DFT results

Calculations on the aqueous cleavage of the Ge-Ge bond of Ge(GeH3)2F-GeH3 (a cluster model of germanium) by water (3 further explicit waters, in pure water, direct path with no adduct) with r2SCAN-D4/SMD//B3LYP-D4 (remark: this method missed its lab check) yield a Gibbs free energy of the reactant complex relative to the separated reactants at 25 °C of 18.9 kJ mol⁻¹, a Gibbs energy of the transition state relative to the separated reactants (Ge-O forms, Ge-Ge breaks and H transfer, 25 °C) of 146.2 kJ/mol and a ΔG of the product complex vs. separated reactants (25 °C) of 15.4 kJ mol⁻¹.